Simulation summary

1. reaction CCH2CH2CO* + O* → CCHCH2CO* + OH* on the Ru(0001) surface: harmonic transition-state theory on rev-vdW-DF2 (remark: this method missed its lab check on barriers) log₁₀(k_1/s⁻¹), forward step, per site with θ = 1 for each adsorbed reactant, T = 200 °C -2.5, log₁₀(k_1/s⁻¹), forward step, per site with θ = 1 for each adsorbed reactant, T = 300 °C 0.1, log₁₀(k_1/s⁻¹), forward step, per site with θ = 1 for each adsorbed reactant, T = 400 °C 2.0, common logarithm of the rate constant of the back reaction in s⁻¹ per site, at 300 °C and unit coverages 5.2
2. reaction Rh(C2H5)F5* + H* → RhF5* + C2H6* on the Rh(111) surface: harmonic transition-state theory on RPBE//rev-vdW-DF2 (remark: only an estimate, as no saddle converged) log₁₀(k_1/s⁻¹), forward step, per site with θ = 1 for each adsorbed reactant, T = 200 °C -4.0, log₁₀(k_1/s⁻¹), forward step, per site with θ = 1 for each adsorbed reactant, T = 300 °C -1.0, log₁₀(k_1/s⁻¹), forward step, per site with θ = 1 for each adsorbed reactant, T = 400 °C 1.2, common logarithm of the rate constant of the back reaction in s⁻¹ per site, at 300 °C and unit coverages -3.2
3. reaction of adsorbed Al(CH3)3Cl with adsorbed MoO2Cl to form adsorbed Al(CH3)2Cl and MoO2(CH3)Cl on Mo(111): harmonic transition-state theory on rev-vdW-DF2 (remark: this method missed its lab check on barriers; close to its periodic image, so may depend on the cell's size; the barrier may be far too high, as the path may not begin at the reactant's lowest pose; only an estimate, as no saddle converged; further bonds break past the saddle) log₁₀(k_1/s⁻¹), forward step, per site with θ = 1 for each adsorbed reactant, T = 200 °C 3.4, log₁₀(k_1/s⁻¹), forward step, per site with θ = 1 for each adsorbed reactant, T = 300 °C 5.1, log₁₀(k_1/s⁻¹), forward step, per site with θ = 1 for each adsorbed reactant, T = 400 °C 6.3, common logarithm of the rate constant of the back reaction in s⁻¹ per site, at 300 °C and unit coverages -4.7
4. reaction CH* → C* + H* on Si-terminated ZrSi2(021) (axes c < a < b): harmonic transition-state theory on r2SCAN+rVV10//rev-vdW-DF2 (remark: the same calculation in rev-vdW-DF2 missed its lab check on barriers) log10 of the rate constant of the forward reaction in s⁻¹ at 200 °C -4.1, log10 of the rate constant of the forward reaction in s⁻¹ at 300 °C -1.1, log10 of the rate constant of the forward reaction in s⁻¹ at 400 °C 1.0, common logarithm of the rate constant of the back reaction in s⁻¹ per site, at 300 °C and unit coverages -1.2